DFT results

| crystal | space group | functional | ΔH_f [eV per atom] |
|---|---|---|---|
| Ag9InSnSb | P4mm | MACE-MPA-0 (machine-learned potential) | 0.0 |
| Ta2WMoSe8 | P3m1 | PBE+D3(BJ) | -0.7 |
| monoclinic HfO8Ti2Zr | Cm | DFT-r2SCAN | -3.5 |
| orthorhombic HfSi2Zr | Pmmn | DFT-PBE | -0.5 |